PBEsol+DMFT predicts that Fe5Mn2Ni5 (space group C2/m) has a largest long-lived d-shell local moment in the paramagnetic state of 1.821 μB and a highest instantaneous on-site magnetic moment of the d electrons of 2.573 μB.
PET-MAD-S 1.6 (machine-learned potential) gives cubic Fr2TlAlF6(110) surface (space group Fm-3m) (12.9 Å film) a specific surface energy of 0.29 J/m2.